Simulation summary

Q: What does r2SCAN meta-GGA give for H_i in a-In-La-O (In:La = 5:1) (charge +1, as a hydroxyl whose O is bonded to In at 2.15 Å, In at 2.34 Å, La at 2.80 Å, La at 2.94 Å, with the next O 1.64 Å from H) (remark: a learned potential made the glass; this method's wavenumbers just missed their lab check)?
A: The harmonic O-H stretch wavenumber is 2991 cm-1, the O-H bond length is 1.002 Å and the Bader charge of H is 0.61 e.

Task: estimate the r2SCAN meta-GGA result for H at an interstitial site in amorphous In-Sn-Zn oxide (In:Sn:Zn = 3:1:2 at. ratio) (charge +1, as a hydroxyl whose O is bonded to In at 2.15 Å, In at 2.19 Å, Zn at 2.36 Å, with the next O 1.9 Å from H) (remark: a learned potential made the glass; this method's wavenumbers just missed their lab check).
Answer: harmonic O-H stretch wavenumber 3287 cm-1, O-H bond length 0.989 Å and Bader charge of H 0.63 e